Task: estimate the ωB97X-D3(BJ) result for the gas-phase reaction Mo(MeCp)(CO)(NO) + Si(OH)(CH3)(OSiH3)2 → MoH(OSi(CH3)(OSiH3)2)(MeCp)(CO)(NO) (second reactant: a molecular model of a silanol beside a methyl; surface modeled: a low-k organosilicate).
Answer: Hirshfeld charge q_Mo in reactant 1 0.43 e, length of the reacting H–O bond in the second reactant 0.96 Å and H-O Mayer BO (reacting bond, reactant 2) 0.93

Q: What does ωB97X-D3(BJ) give for the gas-phase oxidative addition Mo(EtCp)2 + SiH4 → MoH(EtCp)2(SiH3)?
A: The Hirshfeld charge q_Mo in reactant 1 is 0.36 e, the length of the reacting Si–H bond in the second reactant is 1.48 Å, the Si-H Mayer BO (reacting bond, reactant 2) is 0.96 and the Si Hirshfeld charge (reactant 2) is 0.29 e.